First-principles data

| compound | symmetry | system | theory | remark | result |
|---|---|---|---|---|---|
| ferroelectric lithium tantalate | - | neutral Ta vacancy (VTa), periodic cell with 40 atoms | DFT-r2SCAN | - | mean outward NN displacement Δr around the defect 0.240 Å; largest atomic shift in the host crystal 0.713 Å |
| vanadium dioxide(R) | - | (001)-oriented surface, t_film = 7.0 Å | DFT-r2SCAN | doubtful | density of states within about 0.2 eV of the Fermi energy 0.263 states/eV per atom; spin polarisation near the Fermi level 99.49 %; highest spin moment of any atom 1.072 Bohr magnetons |
| SnGeO4 | P21212 | (010) surface, 5.1 Å film | PBE+D3(BJ) | - | IP 7.2 eV |
| WC-type NbN | P-6m2 | (11-20) surface, 5.9 Å film | SevenNet-0 (machine-learned potential) | - | surface energy per unit area 2.1 J/m2 |
| SrCdSnH2 | P3m1 | (11-20) surface, 9.5 Å film | DFT-PBEsol | - | IP 4.3 eV |
| trigonal copper gallium disulfide (CuGaS₂) | P3m1 | (112̄0)-oriented surface, t_film = 3.7 Å | DFT (LDA) | - | electron affinity (EA) 3.8 eV |
| orthorhombic KLaTa₂O₆ | Cmmm | F substitutional on O (FO) (site 1 of 3), 1/18 substitution | DFT-PBEsol | - | substitution energy E_sub 1.4 eV |
| orthorhombic TiNiGe₂ | Pmn2₁ | - | DFT (LDA) | doubtful: it includes the strain energy of another functional's geometry | ΔHf -0.4 eV atom⁻¹ |